DFT results

When N on O's site next to N on O's site in monoclinic HfO2 in P21/c (charge +2, spin 1, on the O site with 3 Hf at a mean 2.08 Å and the O site with 3 Hf at a mean 2.08 Å, about C1 symmetry, nucleus: Hf with 5 O at 2.01 to 2.16 Å and 2 N at 2.22 to 2.35 Å, 2.22 Å from the atom with the most spin) is calculated with r²SCAN on HSE06 geometries (remark: the isotropic part lacks core polarization), the isotropic hyperfine coupling constant of ¹⁷⁷Hf is -15.1 MHz and the axial hyperfine constant b of hafnium-177 with A∥ = a + 2b is 4.54 MHz. We ran HSE on $\mathrm{B_{Si}}$ in hafnon (HfO$_{4}$Si) (charge +1, spin 1, about C2v symmetry, nucleus: Hf with 8 O at 2.11 to 2.28 Å, 3.99 Å from the atom with the most spin) (remark: a lower, rearranged state exists; the isotropic part lacks core polarization) and found that its isotropic hyperfine coupling constant of ¹⁷⁷Hf is -4.94 MHz and its axial hyperfine constant b of hafnium-177 with A∥ = a + 2b is 0.50 MHz. When the $\mathrm{O_{i}}$-$\mathrm{O_{i}}$ associate in ordered Hf$_{0.5}$Zr$_{0.5}$O$_{2}$ in No. 7 (polar orthorhombic phase, Hf and Zr in alternate (001) planes, charge -1, spin 1/2, about C1 symmetry, nucleus: Hf with 7 O at 2.06 to 2.24 Å, 2.06 Å from the atom with the most spin) is calculated with PBEsol on HSE06 geometries (remark: this charge is never the stable one; the isotropic part lacks core polarization), the isotropic hyperfine coupling constant of ¹⁷⁷Hf is -7.94 MHz and the axial hyperfine constant b of hafnium-177 with A∥ = a + 2b is -0.30 MHz.